Calculated properties

| formula | symmetry | case | method | result | lab value |
|---|---|---|---|---|---|
| Ca4V3O7 | Immm | - | r2SCAN+U | energy of formation -2.67 eV/atom | - |
| trigonal cobalt platinum oxide Co3Pt2O7 | P-3c1 | - | r²SCAN | shear modulus 106 GPa; Young's modulus 274 GPa | - |
| monoclinic MoOBr2 | C2/m | - | a test of r2SCAN+U+rVV10's magnetic order (no splitting calculated) | mean altermagnetic splitting in HSE06 0.000 eV | - |
| MgSO3·5H2O | P1 | - | r2SCAN+rVV10 | energy of formation -1.32 eV/atom | - |
| BiGaO2(CO3) | P21/c | - | r2SCAN+rVV10 | density 6.86 g/cm³; energy above competing phases 5 meV/atom | - |
| tetragonal intermetallic LaAu3Zn5 | P4/nmm | - | r²SCAN | net moment 0.00 μB/atom | - |
| orthorhombic AsF3 | Ama2 | - | r2SCAN+rVV10 | density 3.58 g/cm³; cohesive energy 3.72 eV/atom | - |
| orthorhombic CuIn2Ge2N5 | Cmc21 | - | r²SCAN | energy of formation -0.05 eV/atom | - |
| tetragonal intermetallic Sr2HgPb | P4/mmm | - | r²SCAN | net moment 0.00 μB/atom | - |
| tetragonal strontium aluminum boride SrAl3B | P4mm | - | r²SCAN | net moment 0.00 μB/atom | - |
| tetragonal intermetallic Ni2Pd4CuAu | P4/mmm | (201) facet | r²SCAN | surface energy 1.39 J/m2 | - |
| alpha-Zr | - | - | r²SCAN | shear modulus 41 GPa; Young's modulus 108 GPa | shear modulus 36 GPa (α (hcp)), Young's modulus 96 GPa (hcp) |